Simulation summary

Co5Si (Cmmm) by MACE-MPA-0 (machine-learned potential) (remark: without LO-TO splitting) → highest Γ-point phonon frequency 275 1/cm
Nb4Ru5Ag (C2/m) by PBEsol (remark: without LO-TO splitting) → highest Γ-point phonon frequency 242 1/cm
RbFeF6 (R-3) by PET-OMat-S (machine-learned potential) (remark: without LO-TO splitting) → highest Γ-point phonon frequency 611 1/cm
Pt3Ir2Co5 (P3m1) by PET-OMat-S (machine-learned potential) (remark: without LO-TO splitting) → highest Γ-point phonon frequency 281 1/cm
Pt6Al (R-3) by PET-OMat-S (machine-learned potential) (remark: without LO-TO splitting) → highest Γ-point phonon frequency 300 1/cm
Zr4PtCu (I422) by EAM (force field) (remark: without LO-TO splitting) → highest Γ-point phonon frequency 226 1/cm
MnCo4Al5 (P4/mmm) by PET-OMat-S (machine-learned potential) (remark: without LO-TO splitting) → highest Γ-point phonon frequency 396 1/cm
FePt2Ni (P2/m) by SevenNet-l3i5 (machine-learned potential) (remark: without LO-TO splitting) → highest Γ-point phonon frequency 230 1/cm
Na3PuO4 (Fmmm), +1.2% biaxial strain in the (001) plane by PET-OMat-S (machine-learned potential) (remark: without LO-TO splitting) → highest Γ-point phonon frequency 592 1/cm
MnIrCoAl (P4/nmm) by PBEsol (remark: without LO-TO splitting) → highest Γ-point phonon frequency 364 1/cm
CoNi2Ga3 (P4/mmm) by PBEsol (remark: without LO-TO splitting) → highest Γ-point phonon frequency 238 1/cm
divanadium nitride (P42/mnm) by HSE06 (remark: without LO-TO splitting) → highest Γ-point phonon frequency 690 1/cm
Zn8SeTe7 (R3m) by MACE-MPA-0 (machine-learned potential) (remark: without LO-TO splitting) → highest Γ-point phonon frequency 203 1/cm
InSbS2 (P4/mmm) by MACE-MPA-0 (machine-learned potential) (remark: without LO-TO splitting) → highest Γ-point phonon frequency 169 1/cm
Nb2Ni2Zn3 (C2/m) by MACE-MPA-0 (machine-learned potential) (remark: without LO-TO splitting) → highest Γ-point phonon frequency 266 1/cm
CsLiAg4Bi2 (P3m1) by MACE-MPA-0 (machine-learned potential) (remark: without LO-TO splitting) → highest Γ-point phonon frequency 232 1/cm
BaCoCu2 (R-3m) by PET-OMat-S (machine-learned potential) (remark: without LO-TO splitting) → highest Γ-point phonon frequency 237 1/cm
Nb6GaPb (Pm-3) by SevenNet-0 (machine-learned potential) (remark: without LO-TO splitting) → highest Γ-point phonon frequency 176 1/cm
RbIrS2 (P63/mmc) by HSE06 (remark: without LO-TO splitting) → highest Γ-point phonon frequency 351 1/cm
MgZn3Se4 (P-43m) by PET-MAD-S 1.6+D3(BJ) (machine-learned potential) (remark: without LO-TO splitting) → highest Γ-point phonon frequency 312 1/cm
Co4Al3Ni (Immm) by EAM (force field) (remark: without LO-TO splitting) → highest Γ-point phonon frequency 357 1/cm
KNiSbBr2Cl4 (C2) by PBEsol (remark: without LO-TO splitting) → highest Γ-point phonon frequency 240 1/cm
CoCu (Pm-3m) by r²SCAN (remark: without LO-TO splitting) → highest Γ-point phonon frequency 272 1/cm
CrMn2Fe (Fm-3m) by PET-OMat-S (machine-learned potential) (remark: without LO-TO splitting) → highest Γ-point phonon frequency 270 1/cm